Simulation summary

At the r²SCAN on r²SCAN+rVV10 geometries level, a surface Co atom (bonded to 9 Co, and to C of the adsorbate; level with the adsorbate-free surface's top heavy atom; one of 6 alike) beside reacted GaMe3 (split into CH3Ga (on Co) and 2 × CH3 (on Co)) on bare Co(0001) (coverage 1.19 per nm²) (remark: other products may be lower) shows a Bader charge of Co (ground state) of 0.12 e, a Bader charge of Co (with the core hole, counting its charge) of -0.01 e, a local spin moment of Co (ground state) of 1.82 μB and a local spin moment of Co (with the core hole) of 0.47 μB.